Task: estimate the SOGGA11 result for BaSnF6 (R-3) (remark: doubtful).
Answer: enthalpy of formation -3.0 eV/atom

Q: What does HSE06 give for Se₂SnZn (No. 8)?
A: The calculated smallest valence-to-conduction band gap at the same k-point is 2.071 eV.

Q: What does rVV10 give for Cl₄OOsTl (No. 12) (+2% isotropic strain within the (100) plane)?
A: The N(E) within ~0.2 eV of E_F is 0.608 states/eV per atom, the strain energy is 8.376 meV/atom and the avg. in-plane stress (+ = tension) is 2.843 GPa.

Q: What does rVV10 give for Al₃Ga₃Ni₄V₂ (No. 139)?
A: The N(E) within ~0.4 eV of E_F is 0.548 states/eV per atom.

Q: What does PBEsol give for CaPb₂SnTe₄ (No. 10) (-1.2% axial strain in the [001] direction)?
A: The strain energy is 0.647 meV/atom and the σ_uniaxial (tensile > 0) is -0.528 GPa.

Task: estimate the SCAN+rVV10 result for NiAl4Si (P4/mmm).
Answer: N(E) within ~0.2 eV of E_F 0.292 states/eV per atom

Task: estimate the PET-MAD-S 1.6 (machine-learned potential) result for stannite Cu2ZnGeSe4 (I-42m) (-2.4% uniaxial strain along [100]) (remark: without LO-TO splitting).
Answer: highest Γ-point phonon frequency 251 cm⁻¹

Task: estimate the r2SCAN result for wurtzite AlP (P63mc) (at 2 GPa).
Answer: volume change -2.085 %

Q: What does r2SCAN give for BaCaZnSb2 (Cmc21)?
A: The V/N is 32 Å³ per atom.

Q: What does PET-OMAD-S (machine-learned potential) give for Hf₂Si₂TaZr (No. 42)?
A: The bulk modulus B_0 is 140 GPa.

Q: What does vdW-DF3-opt2 give for BiSe₃Si (No. 162) (in the SiBiTe₃ lattice)?
A: The calculated smallest valence-to-conduction band gap at the same k-point is 0.516 eV.

Q: What does MACE-MPA-0+D3(BJ) (machine-learned potential) give for AlAs₃GaIn₂P (No. 8) (-1% isotropic strain within the (001) plane)?
A: The frequency of the lowest Γ-point optical mode (negative values denote imaginary frequencies) is 51.71 cm⁻¹.